Computed values

Formula & Space group & System & Method & Energy of formation [eV per atom] & measured \\
\hline
La$_3$Y$_2$Si$_5$ & #38 & - & r²SCAN & -0.84 & - \\
Mn$_2$IrPd$_2$Cu & #123 & - & r²SCAN & -0.26 & - \\
Fe$_2$Al & #164 & - & PBEsol & -0.21 & - \\
Zn3N2 & R-3m & - & r²SCAN & -0.03 & Zn3N2 (Ia-3): formation enthalpy -5.4 kcal/mol (298.15 K) \\
CoC$_4$ & #164 & - & r2SCAN+rVV10 & 0.02 & - \\
PtIr$_2$O$_6$ & #166 & - & r²SCAN & -0.62 & - \\
Au$_7$Sn$_2$ & #15 & no spin & r²SCAN & 0.00 & - \\
RbCeHgO$_3$ & #38 & - & r²SCAN & -2.29 & - \\
Y$_3$NiBSe$_7$ & #173 & - & r²SCAN & -1.44 & - \\
RbF & #141 & - & r2SCAN+rVV10 & -2.85 & RbF (Fm-3m): formation enthalpy -549 kJ/mol, or -2.85 eV/atom (298 K) \\
GaTiSbO$_6$ & #19 & - & r2SCAN+rVV10 & -2.37 & - \\
LiBO2 & I-42d & - & r²SCAN & -2.56 & LiBO2 (P21/c): formation enthalpy -1032.2 kJ/mol (298.15 K) \\
LaNi$_2$Au$_3$Sb$_4$ & #6 & - & r2SCAN+rVV10 & -0.38 & - \\
Si$_3$B$_4$ & #10 & - & r²SCAN & 0.06 & - \\
MgMnTa$_2$Se$_6$ & #11 & - & r2SCAN+rVV10 & -1.00 & - \\
BaPdO$_2$ & #63 & - & r²SCAN & -1.76 & - \\